Q: What does PET-OMAD-S (machine-learned potential) give for Al2PSb in R3m (-2.4% biaxial strain in the (11-20) plane)?
A: The cell volume per atom is 24 Å3/atom.

Task: estimate the DFT-PBE result for Sc2YN3 in P-3m1 (remark: without LO-TO splitting).
Answer: maximum zone-center phonon frequency (no LO-TO splitting) 605 cm^-1